First-principles data

With r2SCAN meta-GGA, we obtain for a carbon divacancy in 3C-silicon carbide (ground-state structure at each charge state q) (remark: not checked against measurements) a lowest principal value of the elastic dipole (positive if it expands the crystal) (charge 0) of -25.6 eV, a middle principal value of the elastic dipole (positive if it expands the crystal) (charge 0) of 4.9 eV and a highest principal value of the elastic dipole (positive if it expands the crystal) (charge 0) of 13.2 eV.
Calculations on fluorine in an interstitial position adjacent to fluorine at the oxygen position in monoclinic zirconium dioxide (ground-state structure at each charge state q) with HSE06 hybrid DFT (remark: not checked against measurements) yield a lowest principal value of the elastic dipole (positive if it expands the crystal) (charge 0) of -3.2 eV, a middle principal value of the elastic dipole (positive if it expands the crystal) (charge 0) of 2.4 eV and a highest principal value of the elastic dipole (positive if it expands the crystal) (charge 0) of 4.2 eV.
Calculations on hydrogen in an interstitial position in monoclinic hafnia (at the global minimum of its migration energy profile) with r2SCAN meta-GGA (remark: a rival form or path lies close; not checked against measurements) yield a lowest principal value of the elastic dipole (positive if it expands the crystal) (charge +1, Fermi level at the valence band top) of -2.2 eV, a middle principal value of the elastic dipole (positive if it expands the crystal) (charge +1, Fermi level at the valence band top) of 0.4 eV and a highest principal value of the elastic dipole (positive if it expands the crystal) (charge +1, Fermi level at the valence band top) of 5.3 eV.
With r2SCAN meta-GGA, we obtain for interstitial Br in C (Fd-3m) (in the lowest form on its migration path) (remark: this method missed its lab check) a lowest principal value of the elastic dipole (positive if it expands the crystal) (charge +1, Fermi level at the valence band top) of 46.3 eV, a middle principal value of the elastic dipole (positive if it expands the crystal) (charge +1, Fermi level at the valence band top) of 50.3 eV and a highest principal value of the elastic dipole (positive if it expands the crystal) (charge +1, Fermi level at the valence band top) of 101.9 eV.
Calculations on technetium at the indium position in cubic indium(III) oxide (ground-state structure at each charge state q) with HSE06 hybrid DFT (remark: the supercell may bias an open shell's anisotropy; not checked against measurements) yield a lowest principal value of the elastic dipole (positive if it expands the crystal) (charge +3, Fermi level at the valence band top) of 0.2 eV, a middle principal value of the elastic dipole (positive if it expands the crystal) (charge +3, Fermi level at the valence band top) of 1.3 eV and a highest principal value of the elastic dipole (positive if it expands the crystal) (charge +3, Fermi level at the valence band top) of 2.5 eV.
With r2SCAN meta-GGA, we obtain for hydrogen in an interstitial position adjacent to lithium at the zinc position in IGZO (InGaZnO$_4$) (P2/m, No. 10) (cations ordered, energetically most favourable configuration at each charge) (remark: not checked against measurements) a lowest principal value of the elastic dipole (positive if it expands the crystal) (charge 0) of -3.5 eV, a middle principal value of the elastic dipole (positive if it expands the crystal) (charge 0) of -0.7 eV and a highest principal value of the elastic dipole (positive if it expands the crystal) (charge 0) of 3.1 eV.
With DD-r2SCAN, we obtain for F on O's site next to interstitial F in alpha-quartz SiO2 (P3221) (in its lowest form at each charge) (remark: the pair may not be bound; not checked against measurements) a lowest principal value of the elastic dipole (positive if it expands the crystal) (charge -2, Fermi level at the valence band top) of 2.4 eV, a middle principal value of the elastic dipole (positive if it expands the crystal) (charge -2, Fermi level at the valence band top) of 4.9 eV and a highest principal value of the elastic dipole (positive if it expands the crystal) (charge -2, Fermi level at the valence band top) of 7.0 eV.
With HSE06 hybrid DFT, we obtain for a native aluminum interstitial in alpha-aluminum oxide (ground-state structure at each charge state q) (remark: not checked against measurements) a lowest principal value of the elastic dipole (positive if it expands the crystal) (charge +3, Fermi level at the valence band top) of 5.2 eV, a middle principal value of the elastic dipole (positive if it expands the crystal) (charge +3, Fermi level at the valence band top) of 5.2 eV and a highest principal value of the elastic dipole (positive if it expands the crystal) (charge +3, Fermi level at the valence band top) of 49.4 eV.
With HSE06 hybrid DFT, we obtain for zinc at the gallium position in beta-gallium(III) oxide (ground-state structure at each charge state q) (remark: not checked against measurements) a lowest principal value of the elastic dipole (positive if it expands the crystal) (charge -1, Fermi level at the valence band top) of 4.4 eV, a middle principal value of the elastic dipole (positive if it expands the crystal) (charge -1, Fermi level at the valence band top) of 4.6 eV and a highest principal value of the elastic dipole (positive if it expands the crystal) (charge -1, Fermi level at the valence band top) of 5.4 eV.
Calculations on nitrogen at the oxygen position in zirconium silicate (ZrSiO$_4$) (I4$_1$/amd, No. 141) (ground-state structure at each charge state q) with DD-r2SCAN (remark: the supercell may bias an open shell's anisotropy; not checked against measurements) yield a lowest principal value of the elastic dipole (positive if it expands the crystal) (charge 0) of 1.3 eV, a middle principal value of the elastic dipole (positive if it expands the crystal) (charge 0) of 3.8 eV and a highest principal value of the elastic dipole (positive if it expands the crystal) (charge 0) of 7.2 eV.
With r2SCAN meta-GGA, we obtain for hydrogen in an interstitial position in diamond cubic silicon (Fd$\bar{3}$m, No. 227) (ground-state structure at each charge state q) a lowest principal value of the elastic dipole (positive if it expands the crystal) (charge -1, Fermi level at the valence band top) of -1.2 eV, a middle principal value of the elastic dipole (positive if it expands the crystal) (charge -1, Fermi level at the valence band top) of 0.9 eV and a highest principal value of the elastic dipole (positive if it expands the crystal) (charge -1, Fermi level at the valence band top) of 0.9 eV.
Calculations on F on N's site next to P on N's site in wurtzite GaN (P63mc) (in its lowest form at each charge) with r2SCAN meta-GGA (remark: not checked against measurements) yield a lowest principal value of the elastic dipole (positive if it expands the crystal) (charge 0) of 13.2 eV, a middle principal value of the elastic dipole (positive if it expands the crystal) (charge 0) of 26.7 eV and a highest principal value of the elastic dipole (positive if it expands the crystal) (charge 0) of 32.1 eV.